Calculated properties

crystal & symmetry & case & theory & lattice component of thermal conductivity (κ_l) [W/(m K)] & isotopically pure κ_ph [W/(m K)] & lattice thermal conductivity at a crystallite size of 100 nm [W/(m K)] & lattice thermal diffusivity α_L [mm²/s] & ρc_v [MJ/(m³ K)] & heat-capacity-weighted anharmonic phonon linewidth as a percentage of frequency \\
\hline
Sr2FeGaO5 & No. 36 & at T = 300 K & r2SCAN+U & 2.5 & 2.5 & 2.0 & 0.97 & 2.57 & 4.6 \\